Simulation summary

## MnV2O3(OH)3 in P1
r2SCAN+U+rVV10 results
theoretical density: 3.76 g/cm3
ΔE vs. competing phases: 48 meV/atom

## Au1 La1 Si1 in #198
DFT-r2SCAN results
total magnetic moment per atom: 0.00 μB per atom

## Cr1 Mo1 O4 in #30
r2SCAN+U results
atomic volume: 10.5 Å3/atom

## Cr2 Mn1 P1 in #121
DFT-PBE results
formation energy per atom: -0.34 eV atom⁻¹

## Cu1 K2 Sb1 in #63
DFT-r2SCAN results
formation energy per atom: -0.41 eV atom⁻¹

## Al3 F13 K2 Tl2 in #14
r2SCAN+rVV10 results
theoretical density: 4.78 g/cm3
ΔE vs. competing phases: 26 meV/atom
cohesive energy of the solid: 4.85 eV atom⁻¹

## Cu1 K1 Te1 in #194
DFT-HSE06 results
computed smallest direct band-gap energy E_g,dir: 1.74 eV

## Ca2CuO3 in Pmmm
DFT-r2SCAN results
total magnetic moment per atom: 0.00 μB per atom